formula, space group, case, functional, remark, result, experiment
I6RbSn2Tl, #123, -, DFT (PBE), -, mean electron effective mass 0.09 electron masses, -
CaIn2Si2, #99, "(001) biaxial strain, ε = +2%", r2SCAN meta-GGA, -, lattice constant a 4.474 Å; lattice constant c 7.150 Å; density 3.780 g/cm³; mean distance to the nearest neighbour 2.798 Å; shortest distance from Si to its first shell of neighbours 2.708 Å; longest distance from Si to its first shell of neighbours 3.268 Å, -
hexagonal GST-147, #164, -, HSEsol, "doubtful: the step to a band edge, which was taken from another method's bands, may not hold here", calculated band gap 0.33 eV, "GeSb4Te7 (amorphous): optical gap = 0.5 eV (film, optical transmission)"
Br2Cl2Nb, #8, P = 1.5 GPa, PBE0@PBE, -, calculated smallest direct gap 2.478 eV, -
AlGa2O6Sc, #146, -, DFT (PBE), doubtful, hole mass (harmonic mean over directions) 2.098 m_e, -
AlMo2Ru, #225, -, DFT-LDA, -, density of states within about 0.2 eV of the Fermi level 1.208 states/eV per atom; mean Fermi velocity 3.518 10⁵ m/s, -
rock-salt HfN, Fm-3m, -1.6% biaxial strain in the (001) plane, DFT (PBE), -, lowest optical phonon at the zone centre (negative if imaginary) 470.0 cm⁻¹, -
Ga2N3Sc, #156, -, PET-OMAD-S (machine-learned potential), -, volume 12.3 Å³ per atom, -
CrLa2NiO6, #148, -, r2SCAN+rVV10, -, net magnetic moment 0.40 μB per atom, -
Hg4SSe3, #215, "(001) biaxial strain, ε = +2.4%", PBE+D3(BJ), -, "energy relative to the unstrained cell 2.969 meV/atom; mean in-plane stress, positive in tension 0.704 GPa", -
AlAu2Cu, #187, P = 4 GPa, DFT (PBEsol), -, volume 14.9 Å³ per atom, -
Li3N, P6/mmm, +2% biaxial strain in the (0001) plane, r2SCAN meta-GGA, without LO-TO splitting, highest zone-center phonon frequency 689 cm⁻¹, -